| Crystal | Symmetry | Functional | Result |
|---|---|---|---|
| AgBi3O4Cl2 | Amm2 | r2SCAN meta-GGA | Ag 4d orbital occupancy per atom 9.9; Ag 4d-band center vs. VBM (occupied states) -1.33 eV; Bi 6s orbital occupancy per atom 1.7; Bi 6s-band center vs. VBM (occupied states) -8.58 eV; Bi 6p orbital occupancy per atom 1.4; Bi 6p-band center vs. VBM (occupied states) -3.64 eV |
| NbFeRuSn | F-43m | r2SCAN meta-GGA | Sn 5s orbital occupancy per atom 1.2; band center ε_5s − E<sub>F</sub> of occupied Sn states -9.02 eV; Sn 5p orbital occupancy per atom 2.9; band center ε_5p − E<sub>F</sub> of occupied Sn states -4.18 eV |
| FeRhPt2 | P4/mmm | r2SCAN meta-GGA | Fe 3d orbital occupancy per atom 6.5; band center ε_3d − E<sub>F</sub> of occupied Fe states -3.40 eV; Rh 4d orbital occupancy per atom 8.2; band center ε_4d − E<sub>F</sub> of occupied Rh states -2.69 eV; Pt 5d orbital occupancy per atom 9.0; band center ε_5d − E<sub>F</sub> of occupied Pt states -3.70 eV |
| YScGa<sub>4</sub> | #216 | r2SCAN meta-GGA | Y 4d orbital occupancy per atom 2.2; band center ε_4d − E<sub>F</sub> of occupied Y states -2.22 eV; Sc 3d orbital occupancy per atom 1.8; band center ε_3d − E<sub>F</sub> of occupied Sc states -1.50 eV; Ga 4s orbital occupancy per atom 1.0; band center ε_4s − E<sub>F</sub> of occupied Ga states -6.69 eV |
| AuNp(PO4)2 | P-1 | r2SCAN+U | Au 5d orbital occupancy per atom 9.5; Au 5d-band center vs. VBM (occupied states) -0.98 eV; Np 6d orbital occupancy per atom 1.5; Np 6d-band center vs. VBM (occupied states) -5.32 eV; Np 5f orbital occupancy per atom 3.5; Np 5f-band center vs. VBM (occupied states) -2.46 eV |
| Pt<sub>8</sub>Al<sub>2</sub>Ge | #12 | r2SCAN meta-GGA | Ge 4p orbital occupancy per atom 2.8; band center ε_4p − E<sub>F</sub> of occupied Ge states -5.17 eV |
| La2Pt4AgGa3 | P-4m2 | r2SCAN meta-GGA | La 5d orbital occupancy per atom 2.0; band center ε_5d − E<sub>F</sub> of occupied La states -3.01 eV; La 4f orbital occupancy per atom 0.2; band center ε_4f − E<sub>F</sub> of occupied La states -2.27 eV; Pt 5d orbital occupancy per atom 9.0; band center ε_5d − E<sub>F</sub> of occupied Pt states -3.60 eV |
| MnCl2·2H2O | C2/m | r2SCAN+U+rVV10 | Mn 3d orbital occupancy per atom 5.2; Mn 3d-band center vs. VBM (occupied states) -2.35 eV; O 2p orbital occupancy per atom 5.1; O 2p-band center vs. VBM (occupied states) -5.03 eV; H 1s orbital occupancy per atom 0.4; H 1s-band center vs. VBM (occupied states) -7.84 eV |
| Y<sub>2</sub>RhPt<sub>3</sub>In<sub>2</sub> | #156 | r2SCAN meta-GGA | Y 4d orbital occupancy per atom 2.0; band center ε_4d − E<sub>F</sub> of occupied Y states -2.71 eV; Rh 4d orbital occupancy per atom 8.5; band center ε_4d − E<sub>F</sub> of occupied Rh states -1.97 eV; Pt 5d orbital occupancy per atom 9.0; band center ε_5d − E<sub>F</sub> of occupied Pt states -3.24 eV |
| Mn<sub>4</sub>SiO<sub>4</sub>(TeO<sub>3</sub>)Br<sub>2</sub> | #11 | r2SCAN+U+rVV10 | Te 5s orbital occupancy per atom 1.4; Te 5s-band center vs. VBM (occupied states) -9.49 eV; Te 5p orbital occupancy per atom 2.0; Te 5p-band center vs. VBM (occupied states) -5.15 eV; Br 4p orbital occupancy per atom 5.6; Br 4p-band center vs. VBM (occupied states) -2.03 eV |
| CuMgRhF6 | P42nm | r2SCAN meta-GGA | Cu 3d orbital occupancy per atom 9.7; Cu 3d-band center vs. VBM (occupied states) -0.56 eV; Rh 4d orbital occupancy per atom 7.2; Rh 4d-band center vs. VBM (occupied states) -3.08 eV; F 2p orbital occupancy per atom 5.7; F 2p-band center vs. VBM (occupied states) -6.46 eV |
| Ba<sub>2</sub>Au<sub>6</sub>ZnSi | #225 | r2SCAN meta-GGA | Ba 5p orbital occupancy per atom 6.0; band center ε_5p − E<sub>F</sub> of occupied Ba states -14.04 eV; Au 5d orbital occupancy per atom 9.8; band center ε_5d − E<sub>F</sub> of occupied Au states -4.47 eV; Zn 3d orbital occupancy per atom 9.9; band center ε_3d − E<sub>F</sub> of occupied Zn states -7.65 eV |
| MgCd<sub>2</sub>UO<sub>6</sub> | #14 | r2SCAN meta-GGA | O 2p orbital occupancy per atom 4.9; O 2p-band center vs. VBM (occupied states) -2.18 eV |
| α-Si3N4 | P31c | r2SCAN meta-GGA | Si 3p orbital occupancy per atom 1.1; Si 3p-band center vs. VBM (occupied states) -5.22 eV; N 2p orbital occupancy per atom 4.6; N 2p-band center vs. VBM (occupied states) -3.91 eV |
| SrMgRh | #139 | r2SCAN meta-GGA | Rh 4d orbital occupancy per atom 9.1; band center ε_4d − E<sub>F</sub> of occupied Rh states -1.62 eV |
| Ni<sub>2</sub>RhPt | #119 | r2SCAN meta-GGA | Ni 3d orbital occupancy per atom 8.7; band center ε_3d − E<sub>F</sub> of occupied Ni states -2.10 eV; Rh 4d orbital occupancy per atom 8.3; band center ε_4d − E<sub>F</sub> of occupied Rh states -2.92 eV; Pt 5d orbital occupancy per atom 9.0; band center ε_5d − E<sub>F</sub> of occupied Pt states -3.91 eV |